PET-MAD-S 1.6 (machine-learned potential) run on B2AsSb (No. 160) finished: elastic constant C44 = 88.68 GPa, Poisson's ratio (Hill average) = 0.179, Vickers hardness (empirical estimate) = 14.52 GPa, longitudinal speed of sound in a polycrystal = 6.565 km/s, transverse speed of sound in a polycrystal = 4.106 km/s, elastic Debye temperature = 535.6 K
HSE06@PBE run on Al6AsP5 (No. 8), uniaxial strain ε = -2% along [001] finished: theoretical smallest direct gap = 2.400 eV
r²SCAN run on Ag2Zn5Al (Pbam), +3% biaxial strain in the (010) plane finished: longest distance from Zn to its first shell of neighbours = 2.926 Å, strain normal to the (010) plane = -2.256 %
AM05 run on TlZn2I5 (No. 5) finished: theoretical band gap = 3.24 eV
GGA-PBEsol run on Cr2ZrTiN4 (No. 12), all spins aligned parallel finished: density of states within about 0.4 eV of the Fermi level = 0.327 states/eV per atom, spin polarisation near the Fermi level = -28.50 %, largest spin moment on one atom = 2.181 μB
GLLB-SC run on ZrTiS4 (No. 82) finished: hole mass (harmonic mean over directions) = 2.077 m_e
r²SCAN run on TiNiSi2 (No. 31) finished: volume = 12.8 Å³/atom
DFT-LDA run on CrPSe3 (No. 12) finished: density of states within about 0.2 eV of the Fermi level = 0.380 states/eV per atom, spin polarisation near the Fermi level = -8.57 %, largest spin moment on one atom = 2.555 μB